| formula | space group | case | functional | result |
|---|---|---|---|---|
| ordered AlAs0.6Sb0.4 | R3m | - | DFT (PBEsol) | average electron effective mass 0.10 m0 |
| ordered Al0.5Ga0.5N | P3m1 | - | SCAN | average volume per atom 10.9 Å³/atom |
| HfVTiO6 | P3m1 | under 15 GPa | DFT (PBEsol) | electronic DOS in a window of about ±0.2 eV centered on the Fermi energy 0.267 states/eV per atom; spin polarization P close to the Fermi level 100 %; largest local spin magnetic moment μ_spin 0.897 Bohr magnetons |
| m-lithium zirconate | - | biaxially strained by -1.5% in the (001) plane | DFT (PBE) | average electron effective mass 0.76 m0 |